DFT results

formula  case  functional  remark  log10 of the uptake rate ratio of W(110) to SiO2 at 150 °C  log10 of the uptake rate ratio of W(110) to SiO2 at 250 °C
pristine W(110) compared to a-SiO2 with a surface OH density of 4.1 per nm²  initial uptake of triethylaluminium after the inhibitor (dimethylamino)trimethylsilane (100 Pa; a layer with a one-molecule gap in each cell wherever it stays), precursor at 10 Pa  transition-state theory on r2SCAN+rVV10 (no better than guessing on published processes)  this method missed its lab check on sticking probabilities; first steps on ideal surfaces, not a film's selectivity; one patch of a glass that a learned potential made; the slab has a lower form; this approach missed its lab check on selectivity; uptake on SiO2 may be too high; uptake on W(110) may be too high  1.7  2.6